Computed values

* FeCoB2 (Imma): MACE-MPA-0 (machine-learned potential) (remark: without LO-TO splitting) highest phonon wavenumber at q = 0 (without LO–TO splitting) 792 cm-1
* RbCrTeO6 (P312), at 15 GPa: HSE maximum atom-resolved spin moment 1.147 μ_B